* In2AsSb in P-4m2: DFT-PBEsol B$_{0}$ 48 GPa